Simulation summary

## a-SiO$_2$ (4.1 OH/nm²), reaction O-H* + Y(MeCp)3 → O-Y(MeCp)2* + MeCpH (Y(MeCp)3 = tris(methylcyclopentadienyl)yttrium) at a full inhibitor layer of (dimethylamino)trimethylsilane (bound by SiMe3(NMe2) + H* → SiC3H9* + C2H7N; 2.8 per nm²), at a gas pressure of 10 Pa, in a 1.45 nm² simulation cell
transition-state theory on r²SCAN+rVV10 results
remark: not checked against measurements; a product has no bond to the surface, and might desorb; a spectator ligand has slipped on or left its metal; one patch of a glass that a learned potential made; other bonds change too; the slab has a lower form; with estimated vibrations
log10 of the net rate per site in s⁻¹, ignoring competing reactions (150 °C): -31.7
log10 of the net rate per site in s⁻¹, ignoring competing reactions (250 °C): -26.2
log10 of the net rate per site in s⁻¹, ignoring competing reactions (350 °C): -22.4

## W (110), bare, reaction HfCpCl3 → Hf(C5H5)Cl2* + Cl* (HfCpCl3 = trichloro(cyclopentadienyl)hafnium) at a full inhibitor layer of aniline (bound by aniline → C6H6N* + ½ H2; 2.7 per nm²), at a gas pressure of 10 Pa, in a 1.48 nm² simulation cell
transition-state theory on optB88-vdW//r²SCAN+rVV10 results
remark: not checked against measurements; from a constrained structure, not a true saddle; the product can fall back, so it assumes a further step that takes 1 s; the top may be a constrained point on the way into the layer; with estimated vibrations
log10 of the net rate per site in s⁻¹, ignoring competing reactions (150 °C): -7.0
log10 of the net rate per site in s⁻¹, ignoring competing reactions (250 °C): -8.5
log10 of the net rate per site in s⁻¹, ignoring competing reactions (350 °C): -9.5

## Cu (100), bare, reaction HfCl4 → HfCl3* + Cl* at a full inhibitor layer of butanethiol (bound by BuSH → C4H9S* + ½ H2; 5.9 per nm²), at a gas pressure of 10 Pa, in a 1.01 nm² simulation cell
transition-state theory on optB88-vdW//r²SCAN+rVV10 results
remark: not checked against measurements; an inhibitor lifts off the surface, over an unknown barrier; includes a rearrangement of the surface; the inhibitors move aside, over an unknown barrier; the product can fall back, so it assumes a further step that takes 1 s; with estimated vibrations
log10 of the net rate per site in s⁻¹, ignoring competing reactions (150 °C): -23.4
log10 of the net rate per site in s⁻¹, ignoring competing reactions (250 °C): -21.2
log10 of the net rate per site in s⁻¹, ignoring competing reactions (350 °C): -19.7

## a-HfO$_2$ (6.7 OH/nm²), reaction HfCl4 → HfCl3* + Cl* at a full inhibitor layer of FC6H4NH2 (bound by FC6H4NH2 + OH* → C6H5NF* + H2O; 3.3 per nm²), at a gas pressure of 10 Pa, in a 1.19 nm² simulation cell
transition-state theory on HSE06-D3(BJ)//r²SCAN+rVV10 results
remark: not checked against measurements; from a constrained structure, not a true saddle; one patch of a glass that a learned potential made; the top may be a constrained point on the way into the layer; the top of the way in, as none of the reaction's own was located; with estimated vibrations
log10 of the net rate per site in s⁻¹, ignoring competing reactions (150 °C): -2.1
log10 of the net rate per site in s⁻¹, ignoring competing reactions (250 °C): -1.8
log10 of the net rate per site in s⁻¹, ignoring competing reactions (350 °C): -1.7